Task: estimate the r2SCAN molecular dynamics result for a recoiling Hf atom in HfO2 (monoclinic baddeleyite structure, axes a < b < c, β = 99°, bonded to 7 O, 192-atom cell at 0 K, kicked along [-0.6 -0.44 1], 25° from pointing at a bonded neighbour, on a line that passes 0.9 Å from the O atom 2.0 Å ahead) (remark: this method missed its lab check in oxides; may be off, as a trajectory didn't conserve energy well; the damage lies in a narrow window, as a stronger kick left none; from the kinematics of one head-on collision with a free atom).
Answer: threshold Xe ion energy for any lasting displacement damage 16.8 eV and electron beam energy threshold for any lasting displacement damage 764 keV

Q: What does ωB97M-V/SMD//B3LYP-D4 give for the transition state in the aqueous cleavage of the Zr-N bond of Zr(OH)3-NH2 (a cluster model of the oxidised surface of a nitride of Zr) by acid hydrolysis with H3O⁺ (3 further explicit waters, etchant at 1 mol/L, hydrolysis; at this point: Zr-N breaks and H transfer)?
A: The Wiberg bond index of the Zr–N bond to the leaving group is 0.12, the IAO charge on the central Zr atom is 1.73 e and the IAO partial charge of the leaving nitrogen atom is -0.84 e.

Task: estimate the PBEsol on HSE06 geometries result for Pt on Ge's site in diamond-cubic Ge (space group Fd-3m) (at the measured lattice, charge +1, spin 1/2, about C3v symmetry, nucleus: Ge with 1 Pt at 2.41 Å and 3 Ge at 2.46 Å, 2.41 Å from the atom with the most spin) (remark: sensitive to the k-mesh).
Answer: site spin magnetisation (Voronoi-cell integration) 0.153 electrons

Task: estimate the HSE06//r2SCAN+rVV10 result for initially clean GaN(10-10) with 3.0 adsorbed HBr molecules per nm² (periodic surface cell, 0.99 nm² in area).
Answer: change in the vacuum level from the unmodified surface, with potentials aligned deep in the slab 1.11 eV

Q: What does BEEF-vdW on rev-vdW-DF2 geometries give for an ordered monolayer of the carboxylic acid C5H10O2 (R-COOH → RCOO* + ½ H2, R = butyl) on bare Al(111) surface (4.84 molecules per square nanometre, with 1 in the computational cell) (remark: this kind of calculation missed its lab check; such changes were mostly too negative; a thicker slab binds a little more weakly)?
A: The work function change upon coating is -1.69 eV.

Task: estimate the DFT (PBEsol) result for polar orthorhombic (Pca21) HfO2 with Gd on 6.25% of the cation sites and compensating vacancies on 1.56% of the O sites ((111) film at +3% biaxial strain, one quasi-random Hf30Gd2O63 cell, uniform polarization reversal through the tetragonal structure) (remark: not checked against measurements; the tetragonal structure is no minimum here, so the path may pass by others).
Answer: polarization reversal barrier 31.4 meV per formula unit, energy offset of the reversed-polarization state from the starting state, without dopant migration 14.9 meV per formula unit and Ps along c (ΔP/2) 39.0 μC/cm2

Task: estimate the HSE06 hybrid DFT result for Ga on Mg's site next to a vacancy of Mg in MgO (space group Fm-3m) (charge 0, spin 1/2, about Cs symmetry, nucleus: Ga with 6 O at 1.95 to 2.13 Å, part of the defect, 4.6 Å from the atom with the most spin) (remark: HSE06, which gave the structure, may spread the hole too far).
Answer: nuclear quadrupole coupling constant (NQCC) of gallium-69 -8.60 MHz, quadrupolar asymmetry parameter ηQ 0.40 and site spin magnetisation (Voronoi-cell integration) 0.000 electrons

Task: estimate the HISS result for a Si dangling bond (backed by two Si and one Ge, a centre of the Pb family) with added Br near the interface of SiO2 on pseudomorphic Si0.75Ge0.25(001) with the in-plane lattice constant of Si (in the Si0.75Ge0.25, 0.9 Å away from interface 1) (remark: one site in one model; the site was built around H, so may be tight; a lower structure may be missing; not checked against measurements).
Answer: ΔE_rxn for passivation at EF = (EC + EV)/2 of Si0.75Ge0.25 (molecular Br2 reservoir, negative = exothermic) -2.14 eV and energy of passivation by HBr with release of 1/2 H2 (exothermic if negative), Fermi level at mid-gap of Si0.75Ge0.25 -1.58 eV